Computed values

Within LAK + Boltzmann transport with a constant mean free path, Ba (Im-3m) (r2SCAN structure) (remark: the same calculation in r2SCAN missed its lab check; the structure isn't fully relaxed) is found to have an ordinary low-field Hall coefficient RH at 295 K (negative for electrons) of 5.74 ×10⁻¹⁰ m³/C. A free-standing 0.8 nm diameter [110] nanowire of IrAl (Pm-3m) (16 atoms per repeat, as Al8Ir8, 300 K, current along the wire) was studied in r²SCAN (remark: not checked against measurements), where its ballistic conductance for a Fermi level shift of -0.2 eV equals 4.01 G₀, its ballistic conductance for a Fermi level shift of -0.1 eV equals 4.01 G₀, its ballistic conductance for a Fermi level shift of +0.1 eV equals 4.97 G₀ and its ballistic conductance for a Fermi level shift of +0.2 eV equals 5.04 G₀.